cubic AlCsH4 (F-43m) was studied in r²SCAN+D3(BJ), where its ΔHf equals -0.27 eV per atom. In experiments on AlCsH4 (phase not stated), the formation enthalpy is -165 kJ/mol (298 K).